Simulation summary

With r2SCAN meta-GGA, we obtain for the (100) surface plane of Mo6Ti (Fmmm, #69) (7.8 Å slab) a mean nearest-neighbour distance of 2.560 Å, a distance between the top and bottom atomic planes of the slab of 6.223 Å and a shortest interatomic distance of 2.442 Å.
With r2SCAN meta-GGA, we obtain for the (100) surface plane of Sc3Mg5 (I4/mmm, #139) (5.0 Å slab) a mean nearest-neighbour distance of 3.020 Å, a distance between the top and bottom atomic planes of the slab of 3.323 Å and a shortest interatomic distance of 2.964 Å.